Simulation summary

| compound | symmetry | functional | remark | result | expt. |
|---|---|---|---|---|---|
| Cu2 Li1 P1 S4 | No. 121 | DFT-HSE06 | - | calculated smallest direct gap 2.97 eV; ρ_calc 3.35 g/cm^3; E_hull (compound itself excluded from the hull) -4 meV atom⁻¹ | - |
| La1 Se3 Tm1 | No. 63 | DFT-HSE06 | 4f levels left out | calculated smallest direct gap 1.65 eV; bandgap calculated with spin–orbit coupling (SOC) 1.06 eV | - |
| As3 In1 Mg1 Sn1 | No. 44 | DFT-HSE06 | - | calculated smallest direct gap 0.50 eV; bandgap calculated with spin–orbit coupling (SOC) 0.43 eV | - |
| thallium magnesium trifluoride (TlMgF3) | No. 221 | DFT-HSE06 | - | calculated smallest direct gap 5.37 eV | - |
| half-Heusler ScNiSb | No. 216 | r2SCAN+rVV10 | - | calculated smallest direct gap 1.34 eV | - |
| Pb3 S1 Se5 Sn3 | No. 8 | DFT-HSE06 | - | calculated smallest direct gap 1.10 eV | - |
| Al2 Mg1 O8 V3 | No. 166 | DFT-r2SCAN | - | calculated smallest direct gap 0.53 eV | - |
| Y6MoO12 | R-3 | DFT-HSE06 | - | calculated smallest direct gap 3.91 eV; ρ_calc 5.36 g/cm^3; E_hull (compound itself excluded from the hull) 5 meV atom⁻¹ | - |
| HgAlSiAs3 | C222 | DFT-HSE06 | - | calculated smallest direct gap 0.75 eV; bandgap calculated with spin–orbit coupling (SOC) 0.66 eV | - |
| Mg1 O2 V1 | No. 83 | DFT-HSE06 | - | calculated smallest direct gap 2.89 eV; ρ_calc 4.62 g/cm^3; E_hull (compound itself excluded from the hull) 7 meV atom⁻¹ | - |
| Be1 Hf1 O3 | No. 62 | DFT-HSE06 | - | calculated smallest direct gap 6.57 eV | - |
| WTeO6 | P21/c | r2SCAN+U | - | calculated smallest direct gap 2.19 eV | - |
| thulium digermanate (Tm2Ge2O7) | No. 227 | DFT-HSE06 | 4f levels left out | calculated smallest direct gap 5.54 eV | - |
| 4H-gallium(III) nitride | - | DFT-HSE06 | - | calculated smallest direct gap 3.10 eV; bandgap calculated with spin–orbit coupling (SOC) 3.09 eV | GaN (2H, P63mc): band gap = 3.39 eV (direct); GaN (hexagonal (C6v)): band gap = 3.5 eV (single crystal, direct) |
| Ag1 As1 I2 Sr2 | No. 194 | DFT-HSE06 | - | calculated smallest direct gap 1.32 eV; bandgap calculated with spin–orbit coupling (SOC) 1.25 eV | - |
| F4 O4 Sn3 | No. 115 | r2SCAN+rVV10 | - | calculated smallest direct gap 2.94 eV | - |